{"formula": "C8Ta5Zr3", "sg": "Cm", "case": "neutral Zr_Ta (site 3 of 5), 48 atoms/cell", "xc": "HSE", "mean density of states in a window of roughly ±0.4 eV centred on EF [states/eV per atom]": 0.217}
{"formula": "(100)-oriented Pd3S surface", "sg": "Cmcm", "case": "film 11.0 angstroms in thickness", "xc": "HSE", "remark": "doubtful: it includes the strain energy of another functional's geometry", "surface energy [J m⁻²]": 1.20}
{"formula": "Na2ScSe4Y", "sg": "P2/m", "xc": "vdW-DF3-opt1", "remark": "doubtful: it includes the strain energy of another functional's geometry", "E_form [eV/atom]": -1.73}
{"formula": "Co9PdB4P2", "sg": "Cmme", "case": "middle pair", "xc": "r2SCAN+rVV10", "remark": "doubtful: it includes the strain energy of another functional's geometry", "E(pair) − E(isolated defects) [eV]": -0.087}
{"formula": "cobalt trichloride", "sg": "C2/m", "xc": "PBEsol0", "calculated largest eigenvalue gap in the neighborhood of the Fermi level [eV]": 4.001, "calculated gap between the highest occupied and lowest unoccupied levels [eV]": 4.001}
{"formula": "Na3LiMn2Br4Cl4", "sg": "Pm", "xc": "SCAN", "remark": "doubtful", "hole eff. mass (directional harmonic avg.) [m_0]": 1.871}
{"formula": "Y6BS5", "sg": "C2/m", "case": "neutral S vacancy (site 1 of 3), 36-atom cell", "xc": "r²SCAN", "mean outward relaxation of the nearest neighbours around the defect [angstrom]": -0.001, "largest atomic shift in the host crystal [angstrom]": 0.030}
{"formula": "ordered Cd0.6Zn0.4S", "sg": "Imm2", "case": "neutral V_Cd (site 1 of 2), 30-atom supercell, referenced to the pure elements", "xc": "r²SCAN", "defect formation energy [eV]": 4.45}
{"formula": "ZrTi4NbN6", "sg": "P3m1", "case": "neutral Ti vacancy (site 3 of 4), 48-atom cell", "xc": "mBEEF", "remark": "doubtful: the cells may differ in a second way, such as a distortion that only some of them made, so their differences needn't come from the stated change", "mean density of states in a window of roughly ±0.4 eV centred on EF [states/eV per atom]": 0.367}
{"formula": "C8Mo5Nb2Ta", "sg": "Pm", "xc": "HSE", "remark": "doubtful: it includes the strain energy of another functional's geometry", "E_form [eV/atom]": -0.20}
{"formula": "ZnTiN2", "sg": "I-42d", "case": "neutral Zn-on-Ti antisite, 40-atom cell", "xc": "RS-DDH", "calculated largest eigenvalue gap in the neighborhood of the Fermi level [eV]": 2.257, "calculated gap between the highest occupied and lowest unoccupied levels [eV]": 0.112, "total spin magnetic moment of the cell [μ_B]": 2, "largest local magnetic moment (spin contribution) [μ_B]": 0.274}
{"formula": "(110)-oriented CuTi4Zn surface", "sg": "P4/mmm", "case": "film 6.2 angstroms in thickness", "xc": "optPBE-vdW", "work function φ [eV]": 4.19}